Compound	Symmetry	System	Method	avg. 1NN radial relaxation around the defect (+ outward, − inward) [Å]	Maximum host-atom displacement Δr_max [Å]
ordered Ge₀.₂₅Si₀.₇₅	R-3m, rhombohedral	neutral V_Ge, 32-atom supercell	PBE	-0.136	0.160
Mg3HgS3Se	Pm	neutral Hg vacancy, 32-atom cell	PBEsol	-0.407	0.856
FeCoNi2B4	Pm	neutral Fe-on-Ni antisite (site 2 of 2), 32-atom cell	LDA	-0.030	0.046
Ta₃ZrHf₂N₆	P3m1, trigonal	neutral V_Hf (site 2 of 2), 48-atom supercell	r2SCAN	0.040	0.075
GaInSc₂O₆	P-3m1, trigonal	neutral V_O (next to 3 Ga and 1 Sc), 30-atom supercell	PBE	0.296	0.774
TiCu6Al	Pmm2	neutral Cu-on-Al antisite, 32-atom cell	PBEsol	-0.015	0.026
TaNbRu6	P4/mmm	neutral Nb-on-Ta antisite, 32-atom cell	PBEsol	0.000	0.001
ordered Mg₀.₃₇₅Zn₀.₆₂₅O	Amm2, orthorhombic	neutral V_O (site 5 of 5), 32-atom supercell	LDA	-0.157	0.264
TaW	Cmmm	neutral Ta-on-W antisite, 32-atom cell	PBE	0.027	0.034
AlScO₃	R3c, rhombohedral	neutral Sc_Al, 40-atom supercell	PBE	0.119	0.141
NiO	R-3m, rhombohedral	neutral V_Ni, 28-atom supercell	PBEsol	0.175	0.177
ordered MgSe₀.₅Te₀.₅	Pmn2₁, orthorhombic	neutral V_Mg (next to 1 Se and 3 Te), 32-atom supercell	r2SCAN	-0.308	0.766
GeSc₂SeTe₃	Imm2, orthorhombic	neutral V_Sc (next to 2 Se and 4 Te), 35-atom supercell	PBEsol	0.068	0.549
Ru₂ZrBa₃O₉	P6₃/mmc, hexagonal	neutral V_O (next to 2 Ru), 30-atom supercell	PBEsol	-0.081	0.168
AlGaIn₂As₄	Pmm2, orthorhombic	neutral In_Al, 32-atom supercell	PBE	0.145	0.146
InAgTe₂	I-42d, tetragonal	neutral Te_In, 32-atom supercell	r2SCAN	0.201	0.236
6H-ZnS	-	neutral V_Zn (site 3 of 3), 36-atom supercell	LDA	-0.101	0.122
rutile (TiO₂)	-	neutral V_O, 24-atom supercell	PBEsol	0.324	0.385
MnCaSi	P4/nmm, tetragonal	neutral V_Mn, 24-atom supercell	PBEsol	-0.387	0.520
Al₂In₃ScN₆	P3m1, trigonal	neutral Al_In (site 3 of 3), 36-atom supercell	PBE	-0.224	0.266
PbGe₃O₈	Immm, orthorhombic	neutral V_Ge (site 2 of 2), 24-atom supercell	PBEsol	0.096	0.466
ZnCa₂N₂	I4/mmm, tetragonal	neutral V_N, 25-atom supercell	PBEsol	-0.021	0.165
TaLi₂SbO₆	R3, rhombohedral	neutral V_Li (site 1 of 2), 40-atom supercell	PBEsol	0.090	0.093
CdZnSSe	P3m1	neutral Se vacancy, 36-atom cell	PBEsol	-0.223	1.159
AlInYN₃	P3m1, trigonal	neutral V_Al, 24-atom supercell	PBE	0.167	0.202
MgCdZn2O4	P3m1	neutral O vacancy (next to 1 Cd and 3 Zn), 32-atom cell	PBEsol	-0.149	0.446
ordered AlP₀.₄As₀.₆	Imm2, orthorhombic	neutral V_As (site 2 of 2), 30-atom supercell	PBEsol	-0.285	0.426
PtCs₂Cl₆	Fm-3m, cubic	neutral V_Cs, 36-atom supercell	PBE	0.059	0.070
IrAuAg2	Pmm2	neutral Ir vacancy, 32-atom cell	PBE	-0.023	0.203
PdPtSi₂	P2₁/m, monoclinic	neutral Pt_Pd, 32-atom supercell	PBE	0.005	0.047
BiHg₂K₂Sb	P-6m2, hexagonal	neutral V_Bi, 24-atom supercell	PBEsol	-0.210	0.210
InAlGaN3	Pmm2	neutral In vacancy (site 2 of 2), 24-atom cell	PBE	0.225	0.260